{"formula": "low-density amorphous InGaZnO4 (5.53 g/cm³)", "case": "O atom (bonded to 1 In and 2 Ga; 2.97 Å from the defect) at an O vacancy holding one H (charge -1; as H on metal; the missing O was bonded to 2 In and 1 Ga; nearest metals Ga at 2.0 Å, In at 2.6 Å, In at 2.9 Å, Ga at 2.9 Å and Zn at 3.3 Å)", "xc": "r2SCAN", "remark": "not checked against measurements; a learned potential made the glass; metals trap two of the electrons, and in HSE06 such forms are almost never as stable as charge +1; without the cell's charged background, about 0.2 eV higher per unit of positive charge; with the core hole its sign may differ", "O 1s BE shift (initial state only) vs. mean O BE of the defect-free film [eV]": 0.16, "O 1s binding energy shift in the initial-state approximation, relative to the same atom without the defect [eV]": 0.41}
{"formula": "reaction in water in which H2O2 oxidizes the Si–C bond of Si(OH)3-CH3 (a molecular model of an organosilicate low-k material)", "case": "multistep oxidation in 1 M etchant with 3 extra explicit solvent waters", "xc": "ωB97M-V/C-PCM//B3LYP-D4", "remark": "this method missed its lab check; probably too high, as this functional overestimates saddles with a long O-O bond", "activation free energy at 25 °C (largest rise from the reactants or any earlier minimum) [kJ mol⁻¹]": 175.6, "lg(k/s⁻¹) per bond from Eyring theory at 25 °C and c(etchant) = 1 mol/L": -18.0}